Calculated properties

PBEsol run on Ti2Ru3BiSb (R3m), 1 + 1 superlattice (remark: doubtful: the gap is so narrow that the bands may be inverted) finished: average electron effective mass = 0.65 m0
HSE06 run on Cu2AlGaO4 (P2/c), 2 + 2 superlattice finished: average electron effective mass = 0.55 m0
vdW-DF-C09 run on SrLiCuO2 (strontium lithium copper oxide) (P-4m2, #115), 2 + 2 superlattice finished: average electron effective mass = 0.53 m0
r²SCAN-L run on Rh-Pt-Ti-Al compound Rh2PtTi2Al2 (R3m, #160), 1 + 1 superlattice finished: average electron effective mass = 1.40 m0
GFN1-xTB (tight binding) run on B2AsP (P-4m2, #115), 1 + 1 superlattice (remark: doubtful) finished: average electron effective mass = 0.43 m0
mBJ run on ZnGa2S4 (P-42m) finished: average electron effective mass = 0.30 m0
PBEsol run on GdAsO4 (I41/amd, #141) (remark: doubtful) finished: average electron effective mass = 1.65 m0
r2SCAN run on post-perovskite MgGeO3 (Cmcm) finished: average electron effective mass = 0.31 m0